DFT results

LAK on r²SCAN geometries gives an O atom (bonded to 1 In, 1 Ga and 1 Zn; 2.78 Å from the defect) at an O vacancy holding one H (charge -1; as H on metal; the missing O was bonded to 2 In and 1 Ga; nearest metals Ga at 1.9 Å, In at 2.0 Å, In at 3.1 Å, Zn at 3.1 Å and In at 3.8 Å) in low-density amorphous InGaZnO4 (4.75 g/cm³) (remark: such values missed their lab check; a learned potential made the glass; it may ionize in a larger cell; metals trap two of the electrons, and in HSE06 such forms are almost never as stable as charge +1) a C_Q(¹⁷O) of 4.88 MHz.